Calculated properties

hybrid DFT (HSE06) gives hexagonal HfCrAs in P-62m, #189 a formation energy per atom of -0.39 eV atom⁻¹.

DFT (r2SCAN) predicts that rhombohedral Sr2SiGeH12 in R-3m, #166 (remark: doubtful) has a reciprocal of the direction-averaged inverse hole effective mass of 0.773 mₑ.

WC gives a (001)-oriented surface of alpha-cristobalite BeF2 (6.6 Å thick) (remark: doubtful: it includes the strain energy of another functional's geometry) a specific surface energy of 1.02 J/m^2.

r2SCAN+rVV10 gives tetragonal RuPtNi2Al2 in P4mm, #99 an average volume per atom of 12.5 Å3/atom.